Calculated properties

CsNaPdH2 (I4mm) / DFT (LDA) / volume: 20.3 Å³ per atom
NbWMoC3 (Cm) / PET-OMAD-S (machine-learned potential) / volume: 10.6 Å³ per atom